Calculated properties

With transition-state theory on r2SCAN+rVV10 (no better than guessing on published processes), we obtain for the initial uptake of bis(ethylcyclopentadienyl)ruthenium after the inhibitor butylphosphonic acid (100 Pa; a layer with a one-molecule gap in each cell wherever it stays) on bare Ru(0001) vs. a-HfO2 (6.7 OH/nm²) (P_prec = 10 Pa) (remark: this method missed its lab check on sticking probabilities; first steps on ideal surfaces, not a film's selectivity; one patch of a glass that a learned potential made; the limits are for a further step that takes 1 s or no time; this approach missed its lab check on selectivity; uptake on HfO2 is rough; uptake on Ru(0001) is rough) a lower limit of log10 of the uptake rate on Ru(0001) over that on HfO2 (150 °C) of -19.6 and a upper limit of log10 of the uptake rate on Ru(0001) over that on HfO2 (150 °C) of -4.2.